Compound; Symmetry; Case; Functional; Result
GeSi8C3; P3m1, No. 156; -; MS2; electronic DOS in a window of about ±0.4 eV centered on the Fermi energy 0.147 states/eV per atom
Ti5Mo4; P-3m1, No. 164; -; PBEsol; K_0 167 GPa
HfZrIr2Co2Pb2; P-4m2, No. 115; -; MACE-MPA-0 (machine-learned potential); formation energy per atom -0.2 eV/atom
Nb4Ir4Ga2BiSb; I-4, No. 82; sheared by +6.75% between the [110] and [001] axes; HSE06; "nearest-neighbor distance averaged over all atoms 2.567 Å; shortest Nb–neighbor distance in the first coordination shell 2.505 Å; longest Nb bond length in the first coordination shell 3.133 Å"
LuFeNO; P4/mmm; -; LDA+U; computed band gap 0.0 eV
Cu4CdAl; C2/m; -; PET-OMAD-S (machine-learned potential); K_0 122 GPa
MgHfNi4; F-43m, No. 216; -1.2% (001) biaxial strain; r2SCAN; "electronic DOS in a window of about ±0.2 eV centered on the Fermi energy 0.653 states/eV per atom; total energy per atom referenced to zero strain 2.964 meV/atom; mean in-plane stress σ_∥ (positive = tensile) -3.025 GPa"
lutetium fluoride; Pm-3m, No. 221; -; PBE0; computed band gap 9.7 eV